* Mo1 W3 (Fm-3m, cubic), dilute Co dopant: DFT-r2SCAN heat of solution of Co 0.93 eV, heat of solution of Co at saturation 0.93 eV, change of volume by one atom of Co -3.8 Å³
* Ru5Rh (Cm), dilute Co solute: DFT-r2SCAN heat of solution of Co 0.51 eV, heat of solution of Co at saturation 0.54 eV, change of volume by one atom of Co -2.0 Å³
* Nb1 Re1 (Cmmm, orthorhombic), dilute Co dopant: DFT-PBEsol heat of solution of Co 0.72 eV, heat of solution of Co at saturation 0.90 eV, change of volume by one atom of Co -2.9 Å³